First-principles data

We ran r2SCAN meta-GGA on Sn6SiO8 in P63mc (remark: no self-trapped carrier was found) and found that its energy gain on self-trapping of an excess electron is 0.00 eV.
We ran r2SCAN meta-GGA on K3YF6 in P21/c and found that its energy gain on self-trapping of an excess electron is 0.57 eV and its electron polaron level depth (E<sub>CBM</sub> − ε<sub>pol</sub>) is 2.65 eV.
When LuTa3O9 in Pnma is calculated with r2SCAN meta-GGA, the energy gain on self-trapping of an excess electron is 0.10 eV and the electron polaron level depth (E<sub>CBM</sub> − ε<sub>pol</sub>) is 0.64 eV.
We ran r2SCAN meta-GGA on ZnIn<sub>2</sub>GeN<sub>4</sub> in Pc (remark: no self-trapped carrier was found) and found that its energy gain on self-trapping of an excess electron is 0.00 eV and its E<sub>ST</sub> (electron localised on a metal or metalloid) is 0.00 eV.